Computed values

Rh2Co3Ni in P3m1 | DFT-PBEsol | net magnetization 1.04 μB per atom
mercury sulfide in P4_2/mnm, (100)-oriented surface, 14.3 Å film | HSEsol+SOC | theoretical bandgap 1.02 eV; vs experiment: bulk HgS (red, P3121): band gap = 2.07 eV
YGe2NbO6 in Amm2, (010) surface, 6.2 Å film | DFT (LDA) | E_vac − E_CBM 3.55 eV
trirutile-type nickel tantalate, (100)-oriented surface, 7.1 Å film | PBEsol+DMFT | largest persistent d-electron local moment in the paramagnet 1.881 Bohr magnetons | largest instantaneous d-electron local moment 1.916 Bohr magnetons
Sb2O3 in P21/c | DFT-PBEsol | theoretical bandgap 2.23 eV; vs experiment: Sb2O3 (senarmontite, Fd-3m): band gap = 4.2 eV
scheelite-type strontium molybdate, point defect Ag_Sr, 1 in 4 | DFT (LDA) | total magnetic moment per cell 1 Bohr magnetons | highest spin moment of any atom 0.370 Bohr magnetons
BaCaCo2O5 in P4/mmm | DFT-r2SCAN | cell volume per atom 12.3 Å3/atom
CuAg3Bi2O6 in Pc | DFT-r2SCAN | ΔH_f -0.68 eV atom⁻¹
Mg2FeGa3 in P6_3/mmc | PBEsol+DMFT | largest persistent d-electron local moment in the paramagnet 0.930 Bohr magnetons | largest instantaneous d-electron local moment 1.941 Bohr magnetons
FeZn2 in Cmcm, (001)-oriented surface, 10.5 Å film | SevenNet-l3i5 (machine-learned potential) | surface energy γ 1.07 J/m²
HfVGa in P4/nmm, (100)-oriented surface, 5.5 Å film | DFT (LDA) | theoretical bandgap 0.00 eV
CuIn3 in P2_1/m, (110)-oriented surface, 10.6 Å film | optPBE-vdW (remark: doubtful: it includes the strain energy of another functional's geometry) | surface energy γ 0.55 J/m²
CrFe3Ir4 in I4/mmm, (100)-oriented surface, 9.3 Å film | DFT-PBEsol (remark: doubtful) | electron work function 5.10 eV
beryllium diphosphide in P4_12_12, (001)-oriented surface, 17.0 Å film | DFT-r2SCAN | ionization potential (IP) 5.58 eV
In2GeSiO7 in Cm, point defect Pb_In, 1 in 6 | PET-OMat-S (machine-learned potential) | substitution energy E_sub 1.95 eV
GaSn15Si12Ge20 in P1 | DFT-HSE06 | average DOS within approximately ±0.4 eV of the Fermi level 0.083 states/eV per atom
La6Pt4NiAuIn6 in P-62m | r²SCAN+rVV10 | cell volume per atom 23.6 Å3/atom
Li3VOF5 in P1 | BEEF-vdW | highest spin moment of any atom 1.005 Bohr magnetons
LaSn in Cmcm, (001)-oriented surface, 13.2 Å film | DFT-PBEsol | surface energy γ 0.90 J/m²
hafnium oxide in C2/m, (100)-oriented surface, 5.2 Å film | DFT-HSE06 | ionization potential (IP) 8.09 eV
Nb2Pt2S7Br in Cm, close pair | HISS (remark: doubtful: the average over energy may be far from the value at the Fermi level itself, and can even change the other way) | average DOS within approximately ±0.4 eV of the Fermi level 0.231 states/eV per atom
Ti2GaGe3 in Amm2 | DFT (LDA) | average DOS within approximately ±0.2 eV of the Fermi level 0.334 states/eV per atom
Sr3Bi2S4Te2 in R-3m, neutral point defect V_S (next to 6 Sr), 33-atom cell, from the pure elements | rVV10 | formation energy E_f 5.08 eV
Sc3ZnO in P63/m, neutral C interstitial, 30-atom cell, from the pure elements | MACE-MPA-0 (machine-learned potential) | formation energy E_f -0.08 eV